When LaYSbBi [R3m] is calculated with DFT-r2SCAN, the length of lattice vector a is 4.556 Å, the unit cell dimension c is 22.27 Å, the ρ is 6.949 g cm⁻³ and the nearest-neighbor distance averaged over all atoms is 3.183 Å.
We ran DFT-r2SCAN on LaInBi2 [P6/mmm] (in the unit cell of LaGaBi2) and found that its nearest-neighbor distance averaged over all atoms is 3.035 Å and its ⟨d⟩ from the In site to its 2 NNs is 2.661 Å.
We ran N12 on UIrAl [P-62m] and found that its average volume per atom is 18.4 Å3/atom.
We ran SevenNet-0 (machine-learned potential) on NiPt2Cu4 [R3m] and found that its elastic tensor component C44 is 13.78 GPa, its ν_VRH is 0.404, its polycrystalline longitudinal elastic wave velocity vl is 4.060 km s⁻¹, its polycrystalline shear wave velocity is 1.628 km s⁻¹ and its θD from elastic constants is 233.2 K.
When cubic SrVO3 [Pm-3m] (sheared by +2.25% between the [110] and [001] axes) is calculated with DFT (LDA) (remark: doubtful), the E(ε) − E(0) is 2.166 meV per atom and the shearing stress is 2.843 GPa.
We ran PET-OMAD-S (machine-learned potential) on HfNb2WC4 [R3m] and found that its elastic tensor component C44 is 186.4 GPa, its ν_VRH is 0.275, its polycrystalline longitudinal elastic wave velocity vl is 6.541 km s⁻¹, its polycrystalline shear wave velocity is 3.646 km s⁻¹ and its θD from elastic constants is 542.3 K.
When TaFe6Ga [P4/mmm] (ε_[001] = -3%, uniaxial) is calculated with DFT-PBEsol, the average strain perpendicular to the loading direction is 1.228 %.
We ran optB88-vdW on Hf2TiN [Cmmm] and found that its theoretical energy gap is 0.00 eV.
We ran DFT-HSE06 on Mg5Y3 [I4/mmm] (in the unit cell of Mg5Sc3) and found that its electronic density of states near the Fermi level (within about 0.2 eV) is 0.562 states/eV per atom.
We ran rVV10 on C2H4N2NiO4 [P21/c] (remark: not the ground state) and found that its average volume per atom is 9.8 Å3/atom.
When FeCoPt2 [P4/mmm] is calculated with DFT-PBEsol, the ΔHf is -0.17 eV per atom.
We ran DFT-PBEsol on V3C [Pnma] and found that its average volume per atom is 10.7 Å3/atom.